Computed values

Calculations on non-polar orthorhombic (Pbcn) HfO2 with N on 3.12% of the anion sites and compensating vacancies on 1.56% of the O sites (epitaxially constrained to the polar phase's +2% biaxially strained (111) plane, in its own most stable orientation, Hf₃₂O₆₁N₂ cell) with r2SCAN+rVV10 yield an average effective coordination number of Hf of 5.8, a mean bond length at Hf sites of 2.093 Å, an average effective coordination number of O of 2.9, a mean bond length at O sites of 2.095 Å, an average effective coordination number of N of 3.3 and a mean bond length at N sites of 2.087 Å.